We ran LDA on r2SCAN+rVV10 geometries on a substrate-free HfO₂ film with a thickness of 2 cation layers, cut parallel to the (001) plane of the polar Pca21 crystal (polar axis c, with 2 H2O taken up on each face and 1 × (H⁺ taken off on the positive face and H⁺ added on the negative face) per 26 Å² cell) (remark: not checked against measurements; rough, as the bare film leaves this phase) and found that its energy change from the bare film (per cell, taking up H2O, negative if favorable) is -7.331 eV.